adsorbed SiH3I on Ni–Si-terminated NiSi(010) (lattice constants ordered b < a < c) / rev-vdW-DF2 (remark: some starts fell apart, so it may be short-lived) / nearest surface Ni distance from adsorbate Si: 2.24 Å / nearest surface Ni distance from adsorbate H: 1.60 Å / nearest surface Si distance from adsorbate I: 2.99 Å / maximum Si–H bond distance in the adsorbate: 1.73 Å / length of the Si–I bond in the adsorbed state: 2.60 Å
SiF* on the Ni-terminated δ-Ni2Si(100) surface (axes b < a < c) / rev-vdW-DF2 / nearest surface Ni distance from adsorbate Si: 2.34 Å / shortest bond from adsorbate Si to surface Si: 2.46 Å / length of the F–Si bond in the adsorbed state: 1.61 Å